First-principles data

MS1 predicts that tetragonal MgZr2Sn (I4/mmm) has a density of states within about 0.2 eV of the Fermi energy of 0.578 states/eV per atom and a ⟨v_F⟩ of 4.431 10⁵ m/s.
GGA-PBEsol gives Ga substituting for Al in ScZrNi4Al2 (P-6m2) (12.5% Ga) (remark: doubtful: differences from other cells or methods may come from unequal k-meshes, smearings or other settings) a density of states within about 0.4 eV of the Fermi energy of 0.650 states/eV per atom.
GGA-PBEsol predicts that SrCu2AsSb (P4/nmm) has a density of states within about 0.4 eV of the Fermi energy of 0.340 states/eV per atom.
HSE gives a (100) slab of tetragonal Ce2Pd2Pb (P4/mbm) (film 11.7 angstroms in thickness) an E_vac − E_F of 2.75 eV.
MACE-MPA-0 (machine-learned potential) gives trigonal Li2BaO2 (P-3m1) a modulus of rigidity (Hill average) of 28.74 GPa, an isotropic Young's modulus in the Voigt–Reuss–Hill (VRH) scheme of 74.89 GPa, a C11 of 81.67 GPa, a C12 of 39.11 GPa, a C13 of 47.10 GPa and a C33 of 176.4 GPa.
r2SCAN+rVV10 predicts that Bi2OS2 (C2/m) (remark: doubtful: it includes the strain energy of another functional's geometry) has an E_form of -0.78 eV per atom.
r2SCAN+D3(BJ)-ATM gives Sn substituting for In in a sheet of InS (1 in 18) (remark: doubtful) a total spin moment per cell of 0.500 Bohr magnetons and a highest spin magnetic moment among all atomic sites of 0.077 Bohr magnetons.
PET-OMAD-S (machine-learned potential) predicts that monoclinic Cu4Al2InBS8 (C2) has an atomic volume of 17.5 Å^3/atom.
HSEsol predicts that a selenium substitutional on sulfur (next to 4 Ba and 2 La) in rhombohedral Ba5La3S8 (R-3m) (site fraction 1/16) has a density of states within about 0.4 eV of the Fermi energy of 0.269 states/eV per atom.
HSE predicts that tetragonal Ca4Cu (P-42_1c) has an E_form of 0.02 eV per atom.
r²SCAN gives tetragonal YZrAs (P4/nmm) an a-axis lattice constant of 4.121 Å and a c lattice constant of 7.910 Å.
r²SCAN gives rhombohedral Pb3Nb2O8 (R-3m) an average electron effective mass of 1.65 m0.
HSE gives the (11-20) surface of PbS (P63/mmc) (10.2 Å film) a calculated lowest direct bandgap of 0.217 eV. In the lab, bulk PbS (rocksalt, Fm-3m) shows a smallest direct gap of 0.41 eV (300 K, direct).
LDA gives a neutral In vacancy in MgZr4InC2 (P-6m2) (32-atom cell) a density of states within about 0.4 eV of the Fermi energy of 0.618 states/eV per atom.
HSE predicts that a silicon substitutional on arsenic (site 3 of 5) in monoclinic In4Ga4P3As5 (Pm) (site fraction 1/10) (remark: doubtful) has a substitutional energy of 1.90 eV.
HSE gives La substituting for Ca in Ca2TeF2 (I4/mmm) (1 in 10) a calculated maximum gap around the Fermi energy of 1.749 eV, a calculated HOMO-LUMO gap of 0.834 eV, a total spin moment per cell of 1 Bohr magnetons and a highest spin magnetic moment among all atomic sites of 0.213 Bohr magnetons.